formula; system; functional; remark; transition-state energy referenced to the vapor-phase reactant [eV]
reaction Mo(CH2CHCH2)Cp(CO)2* → Mo(CH2CHCH2)Cp(CO)* + CO* on Mo(321) precovered with 6.6 CO per nm²; 1.67 nm² surface supercell; r²SCAN+rVV10//rev-vdW-DF2; "the same calculation in rev-vdW-DF2 missed its lab check on clean surfaces' barriers; the saddle has no imaginary mode on a rigid slab; any barrier to entering the layer is left out; the saddle is mainly another motion than the bond's breaking"; -3.68
H abstraction from CH3OH* forming CH2OH* and H* on Ru(10-15) functionalized with 1.8 acac per nm²; 1.69 nm² cell, acac: acetylacetonate; r²SCAN+rVV10//rev-vdW-DF2; "the same calculation in rev-vdW-DF2 missed its lab check on clean surfaces' barriers; any barrier to entering the layer is left out"; -0.81
elementary step (CH3)2NNH2* → CH3N(CH2)NH2* + H* on PF3-covered Ir(111) with 2.9 preadsorbed PF3 per nm²; 1.03 nm² surface supercell; rev-vdW-DF2; "this method missed its lab check on clean surfaces' barriers; any barrier to entering the layer is left out"; -1.06